Simulation summary

| crystal | theory | remark | log10(k_1/s⁻¹), forward step, T = 200 °C | log10(k_1/s⁻¹), forward step, T = 300 °C | log10(k_1/s⁻¹), forward step, T = 400 °C | log10 of the reverse rate coefficient in s⁻¹ at 300 °C |
|---|---|---|---|---|---|---|
| the reaction Hf(NH2)CpCl2* → Hf(HCl)Cp(NH)Cl* on Hf/N-terminated HfN(100) | harmonic transition-state theory on rev-vdW-DF2 | this method missed its lab check on barriers; probably too high; no saddle, and the path may rise further | -12.9 | -8.1 | -4.7 | 13.1 |